{"formula": "CaTiF6", "sg": "R-3", "xc": "r2SCAN+rVV10", "ρ [g/cm^3]": 2.96, "cohesive energy [eV/atom]": 5.49}
{"formula": "Zr2Rh", "sg": "C2/m", "xc": "r²SCAN", "ρ [g/cm^3]": 7.97, "energy above the convex hull of competing phases [meV per atom]": 7, "cohesive energy [eV/atom]": 6.19, "DOS at E_F [per eV per atom]": 1.16}
{"formula": "YRu", "sg": "Pm-3m", "xc": "r2SCAN+rVV10", "ρ [g/cm^3]": 8.19, "cohesive energy [eV/atom]": 5.80, "DOS at E_F [per eV per atom]": 0.591}
{"formula": "La4GeBr5", "sg": "C2/m", "xc": "r2SCAN+rVV10", "ρ [g/cm^3]": 5.06, "energy above the convex hull of competing phases [meV per atom]": 26, "cohesive energy [eV/atom]": 4.67, "DOS at E_F [per eV per atom]": 0.43}
{"formula": "Cs6HgSe4", "sg": "P63mc", "xc": "r2SCAN+rVV10", "ρ [g/cm^3]": 4.79, "energy above the convex hull of competing phases [meV per atom]": -23, "cohesive energy [eV/atom]": 2.69}
{"formula": "LiNbF6", "sg": "R-3", "xc": "r²SCAN", "ρ [g/cm^3]": 3.33, "energy above the convex hull of competing phases [meV per atom]": -84, "cohesive energy [eV/atom]": 5.04}
{"formula": "CaMnZnP2", "sg": "P3m1", "xc": "r²SCAN", "ρ [g/cm^3]": 3.84, "energy above the convex hull of competing phases [meV per atom]": 5, "cohesive energy [eV/atom]": 3.62}
{"formula": "Ca3In", "sg": "Fm-3m", "xc": "r²SCAN", "ρ [g/cm^3]": 3.01, "energy above the convex hull of competing phases [meV per atom]": 112, "cohesive energy [eV/atom]": 2.44, "DOS at E_F [per eV per atom]": 0.78}
{"formula": "KAlWO5", "sg": "Cc", "xc": "r²SCAN", "ρ [g/cm^3]": 5.14, "energy above the convex hull of competing phases [meV per atom]": 75, "cohesive energy [eV/atom]": 5.93}
{"formula": "PbTeS3", "sg": "P212121", "xc": "r²SCAN", "ρ [g/cm^3]": 5.09, "energy above the convex hull of competing phases [meV per atom]": 36, "cohesive energy [eV/atom]": 3.02}
{"formula": "VReO6", "sg": "C2", "xc": "r2SCAN+rVV10", "ρ [g/cm^3]": 4.20, "energy above the convex hull of competing phases [meV per atom]": 79, "cohesive energy [eV/atom]": 5.69}
{"formula": "KAsO2", "sg": "Pbcm", "xc": "r²SCAN", "ρ [g/cm^3]": 3.36, "energy above the convex hull of competing phases [meV per atom]": -50}
{"formula": "ClOF3", "sg": "P-1", "xc": "r2SCAN+rVV10", "ρ [g/cm^3]": 2.53, "energy above the convex hull of competing phases [meV per atom]": 19, "cohesive energy [eV/atom]": 1.95}
{"formula": "ZrPtP", "sg": "P-6m2", "xc": "GGA-PBE", "ρ [g/cm^3]": 10.25, "energy above the convex hull of competing phases [meV per atom]": 67, "cohesive energy [eV/atom]": 6.19, "DOS at E_F [per eV per atom]": 0.60}
{"formula": "Li2ICl", "sg": "P3m1", "xc": "r2SCAN+rVV10", "ρ [g/cm^3]": 2.83, "energy above the convex hull of competing phases [meV per atom]": 48, "cohesive energy [eV/atom]": 3.20}
{"formula": "InI", "sg": "Fm-3m", "xc": "optB86b-vdW", "ρ [g/cm^3]": 4.88, "experiment": "InI (orthorhombic, Cmcm): density = 5.31 g/cm³ (298 K)"}